| crystal | space group | system | functional | theoretical E_g [eV] |
|---|---|---|---|---|
| Rh4Zr3Mg(11-20) surface | No. 166 | 4.6 Å thick film | HSE03 | 0.00 |
| ZnHgS2(110) surface | No. 31 | 10.6 Å thick film | MS1 | 1.20 |
| Al5NiPdCa(100) surface | No. 44 | 9.8 Å thick film | DFT (PBEsol) | 0.00 |
| ZnCaBa(110) surface | No. 129 | 10.9 Å thick film | HSE12s | 0.00 |
| GaNi2CoY4 | No. 25 | - | HSEsol | 0.00 |
| Hf5In2 | C2/m | (100) surface, 6.3 Å film | HSE12s | 0.00 |
| In3Sc2Sr(101) surface | No. 123 | 6.9 Å thick film | r2SCAN meta-GGA | 0.00 |
| rhombohedral HoOF | - | - | r2SCAN meta-GGA | 2.65 |
| Na4AlGaF10 | C2/m | - | PBEsol+D3(BJ) | 5.76 |
| PtV3N(100) surface | No. 12 | 17.6 Å thick film | HSE03 | 0.00 |
| ThCs2I4Br2 | No. 139 | - | HSE06 hybrid DFT | 4.08 |
| VScB4 | - | (11-20) thin film, ~8 Å thick, outermost Sc replaced by Lu | DFT (PBEsol) | 0.00 |
| W2TaTi(110) surface | No. 216 | 9.0 Å thick film | r2SCAN meta-GGA | 0.00 |
| Mg3Ge2(100) surface | No. 96 | 8.0 Å thick film | r2SCAN meta-GGA | 0.00 |
| Sc6As2SeS3 | No. 5 | - | r²SCAN+rVV10 | 0.00 |
| In3Ag2Au5 | No. 15 | - | HISS | 0.00 |
| Al5Cu4Rh | - | (110) thin film, ~9 Å thick ({310} of the parent cubic lattice) | HSEsol | 0.00 |
| CuAg3(11-20) surface | No. 187 | 5.6 Å thick film | HSEsol | 0.00 |
| Ag4Cl2IBr | No. 82 | - | HSE06 hybrid DFT | 2.40 |
| VZrHfSe6 | No. 146 | - | HSE06+D3(BJ) | 0.00 |
| Al2Sc2La(100) surface | No. 127 | 8.5 Å thick film | r²SCAN+D3(BJ)-ATM+SOC | 0.00 |
| HgZn2Te3 | I-4m2 | - | HSE06 hybrid DFT | 1.26 |
| In3Sc2Ca(101) surface | No. 123 | 13.6 Å thick film | HSE12s | 0.00 |
| PbLiNaK2O4 | No. 8 | - | HSE12 | 3.09 |